- orthorhombic CuMg2GaS4 [Pmn2_1]: HSE ΔEf -1.14 eV atom⁻¹
- monoclinic VFeSi2 [P2_1]: r²SCAN ΔEf -0.32 eV atom⁻¹
- tetragonal Tm2CdIn5 [P4/mmm]: r²SCAN ΔEf -0.47 eV atom⁻¹
- rhombohedral MgHgO2 [R-3m]: HSEsol ΔEf -1.59 eV atom⁻¹
- rhombohedral WBSe [R-3m]: r²SCAN+rVV10 ΔEf -0.33 eV atom⁻¹
- La2Rh2Sn [P4/mbm]: r²SCAN ΔEf -0.84 eV atom⁻¹
- 1T-palladium disulfide: optB86b-vdW ΔEf -0.26 eV atom⁻¹ [expt.: PdS2 (Pbca): formation enthalpy = -81.2 kJ/mol (298 K)]
- tetragonal Nb3S2 [I4/mmm]: r²SCAN ΔEf -0.87 eV atom⁻¹
- monoclinic AcVO4 [P2_1/c]: r²SCAN+rVV10 ΔEf -3.36 eV atom⁻¹
- Co2P3O10 [P-1]: r²SCAN+U ΔEf -2.07 eV atom⁻¹
- cubic Ho3TlN [Pm-3m]: r²SCAN ΔEf -1.14 eV atom⁻¹
- tetragonal W3Mo4 [I4/mmm]: r²SCAN ΔEf 0.00 eV atom⁻¹
- SrSCl [Cmce]: r²SCAN+rVV10 ΔEf -2.22 eV atom⁻¹
- tetragonal HfNbSn [I4/mmm]: r²SCAN+rVV10 ΔEf -0.38 eV atom⁻¹
- monoclinic Cd4SiSe6 [Cc]: r²SCAN+rVV10 ΔEf -0.68 eV atom⁻¹
- Li2VF6 [P42/mnm]: r²SCAN ΔEf -3.22 eV atom⁻¹